Simulation summary

* Cl2CoO8 [R-3, no. 148]: DFT-LDA largest on-site spin moment 2.545 μB
* CoGeNiZn [F-43m, no. 216], (1 1 0)-oriented surface, 4.0 Å thick layer: HSE06 hybrid DFT (remark: doubtful: it includes the strain energy of another functional's geometry) γ_surf 1.13 J/m2
* AuNaO2 [Cmcm, no. 63], neutral Au-site vacancy, 48-atom host supercell: EV93 total spin magnetic moment of the cell 2.991 μB, largest on-site spin moment 0.341 μB
* Ba2In4GeSn3 [P-4m2], neutral Ge-on-In antisite (site 1 of 3), 30-atom cell: DFT (PBEsol) DOS near E_F (about ±0.4 eV) 0.390 states/eV per atom
* Na2PdH4 [I4/mmm]: r2SCAN meta-GGA formation enthalpy -0.32 eV per atom
* Ca3Pd4Sn2 [C2/m, no. 12], Ga on the Sn site, sublattice concentration 1/8: HSE06 hybrid DFT (remark: doubtful: it includes the strain energy of another functional's geometry) substitution energy E_sub 0.13 eV
* CaScZn4 [F-43m, no. 216], Hf on the Sc site, sublattice concentration 1/4: r2SCAN meta-GGA substitution energy E_sub 0.92 eV
* Al2CuTi3 [P2/m, no. 10], (0 0 1)-oriented surface, 6.8 Å thick layer: rev-vdW-DF2 DOS near E_F (about ±0.2 eV) 1.220 states/eV per atom